First-principles data

At the HSE06-D3(BJ)//r2SCAN+rVV10 level, the reaction N-GaMe2* + N2H4 → N-GaMe(NHNH2)* + CH4 (co-reactant's ligand exchange; following N-H* + GaMe3 → N-GaMe2* + CH4; the grafted Ga is bonded to one N and one NH2 of the surface) on β-Si3N4(0001) with 6.0 NH2 and 6.0 NH per nm² (1.50 nm² cell) (remark: not checked against measurements) shows an E$_{ads}$ before reaction (negative = bound) of -0.55 eV, an energy of the separated products relative to the separated reactants of -0.61 eV, a reaction energy ΔE at the best site sampled, with reactants and products at infinite separation of -1.03 eV, an E(adsorbed products before desorption) − E(separated reactants) of -0.80 eV and an energy of desorption of the volatile reaction product of 0.19 eV.
According to RPBE//r2SCAN+rVV10, the etch step (*Ge)SiH2Cl + H2O(g) → *GeH + SiH2Cl(OH)(g) (H2O breaking the last Si-Ge back bond) on H-Ge(111) surface with each top Ge atom singly terminated (in-plane cell area of 1.25 nm²) (remark: not checked against measurements) has an E$_{ads}$ of the reactant (negative if bound) of 0.03 eV, an energy of the separated products relative to the separated reactants of -0.71 eV, a ΔE$_{rxn}$ from isolated reactants to adsorbed products (before desorption) of -0.48 eV and an E$_{des}$ of the gaseous product of -0.23 eV.
According to rev-vdW-DF2//r2SCAN+rVV10, the reaction O-Ge(OEt)3* + Sb(SiMe3)3 → O-Ge(OEt)2(Sb(SiMe3)2)* + SiMe3(OEt) (ligand swap with a co-reactant; following O-H* + Ge(OEt)4 → O-Ge(OEt)3* + EtOH; the grafted Ge is bonded to one O of the surface) on α-cristobalite SiO2(101) with 4.9 single silanols per nm² (1.63 nm² cell) (remark: not checked against measurements) has a reactant adsorption energy (negative if bound) of -0.66 eV, an overall reaction energy, from separated reactants to separated products of -1.09 eV, an overall reaction energy at the best site found, separated reactants to separated products of -1.34 eV, an energy of reaction from isolated reactants to adsorbed products, before any product desorbs of -1.86 eV and a desorption energy of the volatile product of 0.77 eV.
According to ωB97M-V//r2SCAN+rVV10, the reaction SiH2Cl2(g) + H* → SiH2Cl* + HCl(g) (exchange with a surface group; the molecule's Si atom gives one of its own H atoms to the leaving group, and takes the surface's) at a surface Sn atom next to Ge on Ge(001)-(2×1)-H surface (surface supercell of 2.56 nm²) (remark: not checked against measurements) has a reactant adsorption energy (negative if bound) of -0.35 eV, an overall reaction energy, from separated reactants to separated products of 0.51 eV, an energy of reaction from isolated reactants to adsorbed products, before any product desorbs of 0.21 eV and a desorption energy of the volatile product of 0.30 eV.
At the HSE06-D3(BJ)//r2SCAN+rVV10 with a CCSD(T) cluster correction level, the etch step (*Si)2(*SiF)Si• + SF4(g) → (*Si)2(*SiF)SiF + SF3(g) (the dangling bond taking F from SF4) on dimerized Si(100)-(2×1) with one terminal Si-F bond per dimer atom (in-plane cell area of 1.18 nm²) (remark: not checked against measurements) shows an E$_{ads}$ of the reactant (negative if bound) of -0.05 eV and a ΔE$_{rxn}$ from isolated reactants to adsorbed products (before desorption) of -1.73 eV.
At the HSE06-D3(BJ)//r2SCAN+rVV10 level, the reaction In(CH3)3(g) → In(CH3)2* + CH3* (dissociative adsorption; In(CH3)2 goes to the As atom and CH3 to the Ga atom) at two bonded surface atoms (bare Ga and bare As) on adsorbate-free GaAs(110) (surface supercell of 1.35 nm²) (remark: not checked against measurements) shows a reactant adsorption energy (negative if bound) of -1.32 eV and a reaction energy from separated reactants to product of -2.03 eV.
According to rev-vdW-DF2//r2SCAN+rVV10, the reaction AlCl3 → AlCl2* + Cl* (dissociative adsorption) on bare monoclinic HfO2(-111) (1.31 nm² cell) (remark: not checked against measurements) has an E$_{ads}$ before reaction (negative = bound) of -3.23 eV and a reaction energy ΔE (separated reactants → product) of -3.17 eV.
At the HSE06-D3(BJ)//r2SCAN+rVV10 level, the reaction PH3(g) → PH2* + H* (dissociative adsorption; PH2 goes to the N atom and H to the In atom) at two bonded surface atoms (bare In and bare N) on clean InN(10-10) (1.61 nm² cell) (remark: not checked against measurements) shows a reactant adsorption energy (negative if bound) of -1.23 eV and a reaction energy from separated reactants to product of -2.38 eV.
According to ωB97M-V//r2SCAN+rVV10, the reaction H2O(g) → OH* + H* (dissociative adsorption; OH goes to the In atom and H to the As atom) at two bonded surface atoms (bare In and bare As) on clean InAs(110) (1.57 nm² cell) (remark: not checked against measurements) has a reactant adsorption energy (negative if bound) of -0.84 eV and a reaction energy from separated reactants to product of 0.24 eV.
According to r2SCAN+rVV10, the reaction O-H* + GeMe4 → O-GeMe3* + CH4 (first ligand exchange) on hydroxylated α-Al2O3(0001), with 15.3 bridging OH per nm² (1.37 nm² cell) (remark: not checked against measurements) has an E$_{ads}$ before reaction (negative = bound) of -0.46 eV, an energy of the separated products relative to the separated reactants of 0.71 eV, a reaction energy ΔE at the best site sampled, with reactants and products at infinite separation of -0.72 eV, an E(adsorbed products before desorption) − E(separated reactants) of 0.48 eV and an energy of desorption of the volatile reaction product of 0.23 eV.